DFT results

Q: What does binary-encounter-Bethe (BEB) theory on Hartree-Fock orbitals with an ωB97M-V threshold give for gaseous GeMe3F (name: fluorotrimethylgermane) (remark: not checked against measurements)?
A: The σ_ion (total, electron impact, 100 eV) is 12.3 Å², the σ_ion (total, electron impact, 200 eV) is 9.90 Å², the σ_ion (total, electron impact, 500 eV) is 5.87 Å² and the σ_ion (total, electron impact, 1000 eV) is 3.57 Å².

Q: What does binary-encounter-Bethe (BEB) theory on Hartree-Fock orbitals with an ωB97M-V threshold give for gaseous HfCl3(OH) (name: trichloro(hydroxo)hafnium) (remark: not checked against measurements; Hartree-Fock's electronic state may differ from DFT's)?
A: The σ_ion (total, electron impact, 100 eV) is 13.7 Å², the σ_ion (total, electron impact, 200 eV) is 10.9 Å², the σ_ion (total, electron impact, 500 eV) is 6.42 Å² and the σ_ion (total, electron impact, 1000 eV) is 3.89 Å².

Task: estimate the binary-encounter-Bethe (BEB) theory on Hartree-Fock orbitals with an ωB97M-V threshold result for gaseous Ti(CF3)Cl3 (name: trichloro(trifluoromethyl)titanium) (remark: not checked against measurements; Hartree-Fock's electronic state may differ from DFT's).
Answer: σ_ion (total, electron impact, 100 eV) 15.1 Å², σ_ion (total, electron impact, 200 eV) 12.7 Å², σ_ion (total, electron impact, 500 eV) 7.85 Å² and σ_ion (total, electron impact, 1000 eV) 4.87 Å²

Task: estimate the binary-encounter-Bethe (BEB) theory on Hartree-Fock orbitals with an ωB97M-V threshold result for gaseous GaCl(OH)2 (name: chlorodihydroxogallium) (remark: not checked against measurements).
Answer: σ_ion (total, electron impact, 100 eV) 8.70 Å², σ_ion (total, electron impact, 200 eV) 7.42 Å², σ_ion (total, electron impact, 500 eV) 4.71 Å² and σ_ion (total, electron impact, 1000 eV) 2.99 Å²

Task: estimate the binary-encounter-Bethe (BEB) theory on Hartree-Fock orbitals with an ωB97M-V threshold result for gaseous LaCl2(OMe) (name: dichloro(methoxo)lanthanum) (remark: not checked against measurements; Hartree-Fock's electronic state may differ from DFT's).
Answer: σ_ion (total, electron impact, 100 eV) 15.1 Å², σ_ion (total, electron impact, 200 eV) 12.0 Å², σ_ion (total, electron impact, 500 eV) 6.98 Å² and σ_ion (total, electron impact, 1000 eV) 4.21 Å²

Q: What does binary-encounter-Bethe (BEB) theory on Hartree-Fock orbitals with an ωB97M-V threshold give for gaseous C2F2 (name: difluoroacetylene) (remark: not checked against measurements)?
A: The σ_ion (total, electron impact, 100 eV) is 5.23 Å², the σ_ion (total, electron impact, 200 eV) is 4.61 Å², the σ_ion (total, electron impact, 500 eV) is 2.96 Å² and the σ_ion (total, electron impact, 1000 eV) is 1.86 Å².

Q: What does binary-encounter-Bethe (BEB) theory on Hartree-Fock orbitals with an ωB97M-V threshold give for gaseous BCl3(PH3) (name: trichloro(phosphine)boron) (remark: not checked against measurements)?
A: The σ_ion (total, electron impact, 100 eV) is 14.8 Å², the σ_ion (total, electron impact, 200 eV) is 11.4 Å², the σ_ion (total, electron impact, 500 eV) is 6.47 Å² and the σ_ion (total, electron impact, 1000 eV) is 3.87 Å².

Q: What does binary-encounter-Bethe (BEB) theory on Hartree-Fock orbitals with an ωB97M-V threshold give for gaseous ZrCl4(thf) (name: tetrachloro(tetrahydrofuran)zirconium) (remark: not checked against measurements; Hartree-Fock's electronic state may differ from DFT's)?
A: The σ_ion (total, electron impact, 100 eV) is 25.6 Å², the σ_ion (total, electron impact, 200 eV) is 20.4 Å², the σ_ion (total, electron impact, 500 eV) is 12.0 Å² and the σ_ion (total, electron impact, 1000 eV) is 7.25 Å².

Task: estimate the binary-encounter-Bethe (BEB) theory on Hartree-Fock orbitals with an ωB97M-V threshold result for gaseous Mg(NCO)2 (name: bis(isocyanato)magnesium) (remark: not checked against measurements).
Answer: σ_ion (total, electron impact, 100 eV) 10.8 Å², σ_ion (total, electron impact, 200 eV) 9.00 Å², σ_ion (total, electron impact, 500 eV) 5.51 Å² and σ_ion (total, electron impact, 1000 eV) 3.40 Å²

Task: estimate the binary-encounter-Bethe (BEB) theory on Hartree-Fock orbitals with an ωB97M-V threshold result for gaseous SeCl4 (name: selenium tetrachloride) (remark: not checked against measurements).
Answer: σ_ion (total, electron impact, 100 eV) 14.9 Å², σ_ion (total, electron impact, 200 eV) 11.5 Å², σ_ion (total, electron impact, 500 eV) 6.59 Å² and σ_ion (total, electron impact, 1000 eV) 3.95 Å²

Task: estimate the binary-encounter-Bethe (BEB) theory on Hartree-Fock orbitals with an ωB97M-V threshold result for gaseous SiF4(thf) (name: tetrafluoro(tetrahydrofuran)silicon) (remark: not checked against measurements).
Answer: σ_ion (total, electron impact, 100 eV) 16.0 Å², σ_ion (total, electron impact, 200 eV) 14.0 Å², σ_ion (total, electron impact, 500 eV) 8.86 Å² and σ_ion (total, electron impact, 1000 eV) 5.54 Å²

Q: What does binary-encounter-Bethe (BEB) theory on Hartree-Fock orbitals with an ωB97M-V threshold give for gaseous BrCN (name: cyanogen bromide) (remark: not checked against measurements)?
A: The σ_ion (total, electron impact, 100 eV) is 6.29 Å², the σ_ion (total, electron impact, 200 eV) is 5.01 Å², the σ_ion (total, electron impact, 500 eV) is 2.94 Å² and the σ_ion (total, electron impact, 1000 eV) is 1.78 Å².